## MnCo2Ga8 in Cmmm, orthorhombic
r²SCAN results
remark: the magnetic order is undecided
magnetic moment per atom: 0.00 μ_B/atom

## YZrMn4Ge4 in P4/mmm
r²SCAN results
magnetic moment per atom: 0.00 μ_B/atom

## Ta2W3N6 in P63/mcm
r²SCAN results
magnetic moment per atom: 0.00 μ_B/atom

## La2Pd4GaGe3 in P4mm, tetragonal
r²SCAN results
magnetic moment per atom: 0.00 μ_B/atom

## Y12Bi3AsO28 in C2/m
r²SCANh results
magnetic moment per atom: 0.00 μ_B/atom

## PrCu3Ga2 in Cmmm, orthorhombic
r²SCAN results
remark: 4f moments left out
magnetic moment per atom: 0.00 μ_B/atom

## NdRh2GeSi in P4/mmm, tetragonal
r²SCAN results
remark: 4f moments left out
magnetic moment per atom: 0.00 μ_B/atom

## TaIr2Te2 in Pbam, orthorhombic
r²SCAN+rVV10 results
magnetic moment per atom: 0.00 μ_B/atom

## praseodymium indate (PrInO3) in Pnma, orthorhombic
r²SCAN results
remark: 4f moments left out
magnetic moment per atom: 0.00 μ_B/atom

## CaAgAsO4 in Pnma, orthorhombic
r²SCAN results
magnetic moment per atom: 0.00 μ_B/atom

## HfCd8Zn7Si16P32 in I-4, tetragonal
r²SCAN results
magnetic moment per atom: 0.03 μ_B/atom

## BaCuSiTe3 in Pc, monoclinic
r²SCAN results
magnetic moment per atom: 0.00 μ_B/atom

## LuAgGa2 in Cmcm, orthorhombic
r²SCAN results
magnetic moment per atom: 0.00 μ_B/atom

## TiV2Mo in Immm, orthorhombic
r²SCAN+rVV10 results
magnetic moment per atom: 0.00 μ_B/atom

## Sn2Te5 in C2/m, monoclinic
r²SCAN+rVV10 results
magnetic moment per atom: 0.00 μ_B/atom

## orthorhombic BaNi2P4
r²SCAN results
magnetic moment per atom: 0.00 μ_B/atom

## ordered Sr0.2Ca0.8O in C2/m, monoclinic
r²SCAN results
magnetic moment per atom: 0.00 μ_B/atom

## Ti2VO5 in Cmcm, orthorhombic
r²SCAN+U results
magnetic moment per atom: 0.01 μ_B/atom

## MnInSi in I4/mmm, tetragonal
r²SCAN results
magnetic moment per atom: 0.00 μ_B/atom

## RbC4O3N2H4Cl in P2_1/c, monoclinic
r²SCAN results
magnetic moment per atom: 0.00 μ_B/atom

## Pd4Au3Sn in I4/mmm, tetragonal
r²SCAN results
magnetic moment per atom: 0.00 μ_B/atom

## As2Te2S in P2_1/c, monoclinic
r²SCAN+rVV10 results
magnetic moment per atom: 0.00 μ_B/atom

## NaScP2S6 in P-31c, trigonal
HSE06 results
magnetic moment per atom: 0.00 μ_B/atom

## Ti3NiZn2 in P4mm, tetragonal
r²SCAN results
remark: the magnetic order is undecided
magnetic moment per atom: 0.00 μ_B/atom